HSE06 predicts that Ge on C's site in 4H-SiC (P63mc) (on the 2b site with 4 Si neighbours at a mean 1.88 Å) has a nearest-neighbor Ge-Si distance (charge state +2) of 2.19 Å, a germanium displacement from the lattice site in the +2 charge state of 0.06 Å, a nearest-neighbor Ge-Si distance (charge state 0) of 2.16 Å and a germanium displacement from the lattice site in the 0 charge state of 0.00 Å.